DFT-r2SCAN run on Heusler TiPd2Al, (110) face, 6.6-Å-thick slab finished: surface energy = 1.6 J/m2
PET-OMAD-S (machine-learned potential) run on In3Se2 (R-3m, rhombohedral), (10-11) face, 10.5-Å-thick slab finished: surface energy = 0.5 J/m2
PET-OMAD-S (machine-learned potential) run on InGaPSb (Pmm2, orthorhombic), (100) face, 14.7-Å-thick slab finished: surface energy = 0.4 J/m2
DFT (LDA) run on BaO3 (Aea2, orthorhombic), (010) face, 14.3-Å-thick slab (remark: doubtful: it includes the strain energy of another functional's geometry) finished: surface energy = 0.5 J/m2
PET-OMat-S (machine-learned potential) run on VMnRuCo (F-43m, cubic), (110) face, 8.2-Å-thick slab finished: surface energy = 2.2 J/m2
DFT-HSE06 run on Ni4CuAl3 (P4/mmm), (110) surface, 10.2 Å film (remark: doubtful: it includes the strain energy of another functional's geometry) finished: surface energy = 1.7 J/m2
DFT-PBEsol run on W3RuIr2 (P4/mmm), (101) surface, 8.0 Å film finished: surface energy = 3.5 J/m2
DFT-r2SCAN run on Nb4SiBi2 (I4/mcm, tetragonal), (100) face, 10.5-Å-thick slab finished: surface energy = 1.4 J/m2
HISS run on YSc2Pd4Zn (R-3m, rhombohedral), (11-20) face, 9.1-Å-thick slab (remark: doubtful: it includes the strain energy of another functional's geometry) finished: surface energy = 1.2 J/m2
DFT-PBEsol run on CuAuSn (I4/mmm), (100) surface, 8.2 Å film finished: surface energy = 1.0 J/m2
DFT-PBEsol run on CaMgGe (P4/nmm), (100) surface, 13.1 Å film finished: surface energy = 0.9 J/m2
DFT-HSE06 run on KScS2 (R-3m, rhombohedral), (11-20) face, 5.7-Å-thick slab finished: surface energy = 0.7 J/m2